Computed values

Crystal	Space group	Case	Method	Remark	Energy of substitution [eV]
Hf6Zr2Mn	P-62m	substitutional titanium on the zirconium site, 1/6 substitution	hybrid DFT (HSE06)	doubtful: it includes the strain energy of another functional's geometry	-0.13